formula	system	functional	remark	result
bare NiAl(110)	F atom (in F5W; bonded to W, and to Al of the surface; F-W 2.07 Å, F-surface Al 1.87 Å; one of 2 alike) of reacted WF6 (split into F5W (on Al and Ni) and F (on Al)), coverage 1.08 per nm²	PBEsol ΔSCF on r²SCAN+rVV10 geometries	its lab check passed, but had no case like this; other products may be lower	core-level F 1s binding energy (from the Fermi level, calibrated to one measured line) 685.37 eV
Al2O3 (amorphous, 7.2 surface OH per nm²)	F atom (bonded to C; one of 6 alike) of intact adsorbed hexafluoroacetylacetone (enol), θ = 0.90 nm⁻²	HSE06 ΔSCF on r²SCAN+rVV10 geometries	its lab check passed, but had no case like this; one small patch, and a learned potential made the glass; the surface is metastable, as it has a lower form	core-level F 1s binding energy (from the vacuum level of the adsorbate-free surface, calibrated to one measured line) 693.75 eV
InGaZnO4 (amorphous, 6.9 surface OH per nm²)	F atom (no bond to the surface; accepting an H bond from O) of reacted NF3 (split into FNO (with O from the slab, with no bond to the surface), F (on Ga and Zn) and F (on Ga)), θ = 0.86 nm⁻²	HSE06 ΔSCF on r²SCAN+rVV10 geometries	its lab check passed, but had no case like this; one small patch, and a learned potential made the glass; the surface is metastable, as it has a lower form; other products may be lower; less sure, as electrons probably drifted into a level that the hole pulls down	core-level F 1s binding energy (from the vacuum level of the adsorbate-free surface, calibrated to one measured line) 689.10 eV
H/Si(100)-(2×1) (1 ML, one H per dimer atom)	F atom (in F2S; bonded to S; one of 2 alike) of reacted SF4 (split into F2S (on Si) and 2 × F (on Si)), θ = 0.85 nm⁻²	HSE06 ΔSCF on r²SCAN+rVV10 geometries	its lab check passed, but had no case like this; other products may be lower	core-level F 1s binding energy (from the vacuum level of the adsorbate-free surface, calibrated to one measured line) 689.12 eV
(101) surface of α-cristobalite SiO2 with a single-silanol density of 4.9 nm⁻²	F atom (in a molecule with no bond to the surface; bonded to C; one of 6 alike) of intact adsorbed hexafluoroacetylacetone (enol), θ = 0.61 nm⁻²	r²SCAN ΔSCF on r²SCAN+rVV10 geometries	its lab check passed, but had no case like this	core-level F 1s binding energy (from the vacuum level of the adsorbate-free surface, calibrated to one measured line) 694.49 eV
gaseous niobium pentafluoride (NbF5)	F atom (bonded to Nb; F-Nb 1.87 Å; one of 2 alike), isolated molecule	PBEsol ΔSCF on r²SCAN+rVV10 geometries	its lab check passed, but lacked some of these elements	core-level F 1s binding energy (from the vacuum level, calibrated to one measured line) 692.44 eV; core-level F 1s binding-energy shift (relative to F bonded to H in gaseous HF) -1.87 eV
uncovered (110) face of molybdenum	F atom (bonded to C; F-C 1.34 Å; one of 3 alike) of intact adsorbed hexafluoroacetylacetone (enol), θ = 0.89 nm⁻²	RPBE ΔSCF on r²SCAN+rVV10 geometries	its lab check passed, but had no case like this	core-level F 1s binding energy (from the Fermi level, calibrated to one measured line) 687.60 eV
uncovered (111) face of copper	F atom (bonded to Ta; F-Ta 1.88 Å; one of 4 alike) of intact adsorbed TaF5, θ = 1.14 nm⁻²	RPBE ΔSCF on r²SCAN+rVV10 geometries	its lab check passed, but had no case like this	core-level F 1s binding energy (from the Fermi level, calibrated to one measured line) 684.77 eV